Calculated properties

polar orthorhombic (Pca21) ZrO2 with La on 3.12% of the cation sites and V on 3.12% of the cation sites (stress-free, one quasi-random Zr30LaVO64 cell, single domain, axis 1 the long one and 3 along the polarization as counted from fluorite) was studied in HSE06 hybrid DFT (remark: not checked against measurements), where its piezoelectric strain constant d$_{33}$ equals -1.9 pm/V, its piezoelectric strain constant d$_{31}$ equals -7.9 pm/V, its piezoelectric strain constant d$_{32}$ equals -1.9 pm/V, its piezoelectric strain constant d$_{15}$ equals -9.2 pm/V, its piezoelectric strain constant d$_{24}$ equals 8.6 pm/V and its effective piezoelectric coefficient d33,f of a clamped film along c equals -4.23 pm/V.
Se-for-anion substituted Pca21 HfO$_2$, 6.25% of the anion sites (stress-free, Hf32O60Se4 cell, single domain, axis 1 the long one and 3 along the polarization as counted from fluorite) was studied in r2SCAN+rVV10 (remark: not checked against measurements), where its piezoelectric strain constant d$_{33}$ equals -4.6 pm/V, its piezoelectric strain constant d$_{31}$ equals -2.8 pm/V, its piezoelectric strain constant d$_{32}$ equals 1.6 pm/V, its piezoelectric strain constant d$_{15}$ equals -0.9 pm/V, its piezoelectric strain constant d$_{24}$ equals 6.0 pm/V and its effective piezoelectric coefficient d33,f of a clamped film along c equals -4.84 pm/V.